Simulation summary

formula & space group & system & theory & remark & RPBE energy of NH$_3$ fragments coadsorbed on neighboring sites [eV] \\
\hline
thulium copper germanide (Tm$_3$Cu$_4$Ge$_4$) & Immm & (121) surface plane & RPBE & on (121), nearest to Cu and Ge & -0.41 \\